DFT results

Os in P63/mmc by rev-vdW-DF2 => density of states N(E) averaged over approximately EF ± 0.2 eV 0.598 states/eV per atom, mean Fermi speed 7.889 10⁵ m/s